At the DFT (PBE) level, tetragonal Co4Nb4Ge7 [I4/mmm, no. 139] shows a net moment of 0.0 μB per atom.
According to DFT (PBEsol), trigonal HfTa2NbN4 [P3m1, no. 156] (P3m1 order with 10% unlike pairs) has an energy of formation of -1.4 eV per atom.